DFT results

Compound  Symmetry  Case  Theory  Remark  Result  measured
HfGeAs  P4/nmm  -  r2SCAN  -  ρ 9.775 g cm⁻³; mean distance to the closest neighbouring atom 2.694 Å; lattice constant a 3.658 Å; cell length c 8.278 Å; average nearest-neighbor distance at the 9-coordinate Hf site 2.825 Å  -
HgTe  F-43m  -  r2SCAN  -  isotropic average of the lattice thermal conductivity tensor at 300 K 1.274 W/(m K); average κL at 300 K (isotopically pure) 1.277 W/(m K)  thermal conductivity = 2 W/(m K) (298 K, undoped)
AlTi4O2S  P-6m2  -  HSE12s  -  bulk modulus K 188 GPa  -
wurtzite BeO  P63mc  +2.25% shear strain between [1-100] and [11-20]  PBEsol  -  strain energy Es 1.691 meV atom⁻¹; shearing stress 3.489 GPa  -
Al6AuAg3Sr2  P-6m2  -  r2SCAN  -  formation energy from the elements -0.4 eV/atom  -
HfAu2Rb2S4  C222  -  HSE06  -  cell volume per atom 27 A^3/atom  -
RuAg4  R-3m  -  HISS  doubtful  cell volume per atom 17 A^3/atom  -
CGeSi6  Cm  -  r2SCAN  -  lowest optical phonon frequency at Γ (imaginary shown as negative) 104.3 1/cm  -
ZnPd2TiLa  I-4m2  -  SevenNet-l3i5 (machine-learned potential)  -  lowest optical phonon frequency at Γ (imaginary shown as negative) 68.70 1/cm  -
Pt2TiSe6  P-3m1  -  r2SCAN+D3(BJ)  -  lattice constant a 3.672 Å; cell length c 16.65 Å; ρ 7.789 g cm⁻³; mean distance to the closest neighbouring atom 2.526 Å; d_min(Se–first shell) 2.498 Å; longest Se bond length in the first coordination shell 2.578 Å  -
BSF  R3m  -  rev-vdW-DF2  -  lowest optical phonon frequency at Γ (imaginary shown as negative) 240.9 1/cm; lattice thermal conductivity κL along c at 300 K 2.418 W/(m K); average κL at 300 K (isotopically pure) 22.71 W/(m K)  -
Zn2PdLaSi  Imm2  -  HSE06  -  formation energy from the elements -0.7 eV/atom  -
HgP2  Pna2_1  +1.5% strain applied along the [001] axis  PBEsol  -  lowest optical phonon frequency at Γ (imaginary shown as negative) 41.72 1/cm; relative permittivity εr (electronic contribution, averaged over directions) 13.23; direction-averaged n(0) 3.637  -
CoLaPoO6  P312  (0001) plane strained biaxially by +4.5%  r2SCAN  -  lowest optical phonon frequency at Γ (imaginary shown as negative) 107.6 1/cm  -
ZrGe5N8  R-3m  -  r2SCAN  -  me* 0.19 m_e  -
NiPt2Ti  I-4m2  -  r2SCAN  -  e-ph resistivity at 300 K (I ∥ ab) 25.74 μΩ-cm; c-axis electron-phonon resistivity at 300 K 16.06 μΩ-cm; electron-phonon coupling constant λ 0.258; electron mean free path at 300 K 7.893 nm  -
BiTeS2  C2  -  HSE06+D3(BJ)  -  theoretical min. direct gap 1.333 eV  -
CuRhCoTi  F-43m  -  RPA@PBEsol  doubtful: it includes the strain energy of another functional's geometry  formation energy from the elements -0.3 eV/atom  -
TiW4Ta  Cmm2  -  HSE06  doubtful: it includes the strain energy of another functional's geometry  formation energy from the elements 0.0 eV/atom  -
Sc2ZnTiO6  R-3  -  HSE06  -  C13 78.92 GPa; C33 245.4 GPa; C44 67.11 GPa; Voigt-Reuss-Hill Poisson ratio ν_VRH 0.298; isotropic aggregate VP 7.610 km s⁻¹; isotropic aggregate VS 4.079 km s⁻¹  -
Ga4Cu2Fe  I4/mmm  -3% biaxial strain in (100), no Poisson relaxation  SG4  -  theoretical electronic band gap 0.0 eV  -
WGe2  I4/mmm  -1% strain applied along the [110] axis  PBEsol  -  average DOS within approximately ±0.2 eV of the Fermi level 0.291 states/eV per atom; mean Fermi speed 4.667 10⁵ m/s; strain energy Es 1.930 meV atom⁻¹; uniaxial stress (+ tensile, − compressive) -4.121 GPa  -
In2ScYN4  P4mm  -  r2SCAN  -  lattice constant a 3.339 Å; cell length c 9.279 Å; ρ 6.733 g cm⁻³; mean distance to the closest neighbouring atom 2.271 Å; d_min(N–first shell) 2.241 Å; longest N bond length in the first coordination shell 2.485 Å  -
MgNaP  F-43m  keeping the NaMgAs lattice  r2SCAN0  -  theoretical min. direct gap 2.915 eV  -